{"formula": "La8GeSe4S3", "sg": "R-3m", "xc": "GGA-PBEsol", "bulk modulus [GPa]": 78}
{"formula": "Co2Pt2Ni3", "sg": "R-3m", "xc": "EAM (force field)", "bulk modulus [GPa]": 183}
{"formula": "TaCuZn2", "sg": "P4/mmm", "xc": "GGA-PBEsol", "bulk modulus [GPa]": 154}
{"formula": "In3GaSe4", "sg": "Pm-3m", "xc": "r²SCAN", "bulk modulus [GPa]": 61}
{"formula": "BaLaAs", "sg": "Fmmm", "xc": "PET-OMat-S (machine-learned potential)", "bulk modulus [GPa]": 31}
{"formula": "Mg3Zr2", "sg": "R-3m", "xc": "HISS", "bulk modulus [GPa]": 57}
{"formula": "Ag2In2Te3S", "sg": "C2", "xc": "PET-MAD-S 1.6 (machine-learned potential)", "bulk modulus [GPa]": 42}
{"formula": "MgBe7C4", "sg": "P-43m", "xc": "HSE", "bulk modulus [GPa]": 189}
{"formula": "YSc2H3I6", "sg": "Cm", "xc": "rVV10", "bulk modulus [GPa]": 31}
{"formula": "CdZnGe2As4", "sg": "I-4", "xc": "GGA-PBEsol", "bulk modulus [GPa]": 64}
{"formula": "ScRu4Sn6", "sg": "I-42m", "xc": "PET-OMAD-S (machine-learned potential)", "bulk modulus [GPa]": 132}
{"formula": "Sc6GeTe5", "sg": "C2/m", "xc": "PET-OMat-S (machine-learned potential)", "bulk modulus [GPa]": 58}
{"formula": "HfCo6Ga5", "sg": "Cmmm", "xc": "GGA-PBEsol", "bulk modulus [GPa]": 193}
{"formula": "MgAgCl3", "sg": "P21/m", "xc": "GGA-PBEsol", "bulk modulus [GPa]": 15}
{"formula": "Rb5CuBiSb", "sg": "R3m", "xc": "HSE", "bulk modulus [GPa]": 13}
{"formula": "NaLiBe2P2", "sg": "P-3m1", "xc": "MACE-MPA-0+D3(BJ) (machine-learned potential)", "bulk modulus [GPa]": 76}